Computed values

formula	symmetry	case	method	remark	surface energy [J/m²]
Y2NiIn8	P4/mmm	(113) surface, no spin	r2SCAN meta-GGA	-	0.70
Y6FeSb2	#189	(21-30) slab	r2SCAN+rVV10	-	1.12
Sc3Zr2Sb3	#193	(10-12) slab	r2SCAN+rVV10	-	1.43
SrCu3Si2	#12	(001) slab	r2SCAN meta-GGA	-	0.90
Li6Au	#63	(001) slab	DFT (PBEsol)	-	0.57
HgGa4As4S	#82	(120) slab	r2SCAN+rVV10	-	0.68
ordered CuAlSe0.5S1.5	#5	(101) slab	r2SCAN meta-GGA	-	0.64
Ba2W2N5	#12	(110) slab	r2SCAN+rVV10	-	0.99
HfZr2N	Cmc21	(010) surface	r2SCAN meta-GGA	-	1.81
Hf3SiO8	#121	(103) slab	r2SCAN meta-GGA	-	1.63
Ta6Cu8Be15	#225	(311) slab	r2SCAN meta-GGA	-	2.85
BaZn2Si2O7	#63	(221) slab	r2SCAN meta-GGA	perhaps lowered by a distortion	0.89
GdTa7O19	#188	(10-10) slab	r2SCAN meta-GGA	-	1.21
Sc5OsZn4	R-3m	(10-11) surface	r2SCAN meta-GGA	-	1.61
Ca2BiF	#14	(100) slab	r2SCAN+rVV10	-	0.59
ZrZn	#221	(221) slab	r2SCAN meta-GGA	-	1.97
silicon monosulfide	#62	(011) slab	r2SCAN+D4	-	0.22
BaSr2UN4	#42	(110) slab	r2SCAN meta-GGA	-	1.11
Tb4CoAg	F-43m	(100) surface, no spin	r2SCAN meta-GGA	-	1.14
MnFeAl	#129	(103) slab	r2SCAN meta-GGA	-	1.79
AgCuCdSiSe4	#82	(110) slab	r2SCAN meta-GGA	-	0.49
Sc3N2S	P63/mmc	(10-10) surface	r2SCAN+rVV10	-	1.75
ThNiGe3	#10	(11-2) slab, no spin	r2SCAN meta-GGA	-	0.95
V5Si3N	#193	(10-11) slab	r2SCAN meta-GGA	-	2.39